DFT results

Al2Te3 (space group I-42d)
functional: r²SCAN
atomic volume: 70 Å³ per atom